crystal	symmetry	system	functional	remark	formation energy E_f [eV]
In2Ga4As5Sb	P3m1	neutral As vacancy (site 1 of 5), 36-atom cell, from the pure elements	SevenNet-l3i5+D3(BJ) (machine-learned potential)	-	2.7
Zr3Ag	Pm-3m	neutral Zr vacancy (site 2 of 2), 32-atom cell, Zr-rich	MACE-MPA-0 (machine-learned potential)	-	1.5
ordered Ge0.625Si0.375	Cm	neutral vacancy on the Ge sublattice (V_Ge) (site 2 of 5), in the silicon-rich limit, using a cell of 32 atoms	r2SCAN meta-GGA	doubtful	2.8
ordered PbS0.8Se0.2	C2/m	neutral vacancy on the Pb sublattice (V_Pb) (site 1 of 3), 30-atom supercell, referenced to the pure elements	PET-OMAD-S (machine-learned potential)	-	1.8
orthorhombic tridymite (SiO2)	C2221	neutral O vacancy (site 2 of 3), 36-atom cell, O-rich	MACE-MPA-0 (machine-learned potential)	-	5.5
germanium carbide (GeC)	P3m1	neutral vacancy on the Ge sublattice (V_Ge) (site 3 of 5), in the carbon-rich limit, using a cell of 30 atoms	MACE-MPA-0 (machine-learned potential)	-	5.3
CdHgS2	Cm	neutral Hg interstitial, under -2.4% of biaxial strain in the (10-10) plane, 32-atom cell, from the pure elements	GGA-PBEsol	-	1.8
ordered SnS1.75Te0.25	R3m	neutral S antisite on the Sn site (S_Sn) (next to 5 S and 1 Te), 24-atom supercell, referenced to the pure elements	GGA-PBEsol	doubtful	2.3